Computed values

Crystal; Case; Theory; Carbon-13 contact hyperfine coupling [MHz]; Dipolar part of the ¹³C hyperfine interaction, (A∥ − A_iso)/2 [MHz]; net unpaired spin inside the atomic Voronoi polyhedron [electrons]; s-projected spin magnetization within the atom's PAW sphere [electrons]; p-projected spin magnetization within the atom's PAW sphere [electrons]
4H-CSi; Cl-on-C substitution, 4H polytype, charge 0, spin 1/2, on the hexagonal site of C, about Cs symmetry, nucleus: C with 4 Si at 1.88 to 1.89 Å, 4.38 Å from the atom with the most spin; HSE06; 22.0; 1.57; 0.017; 0.003; 0.008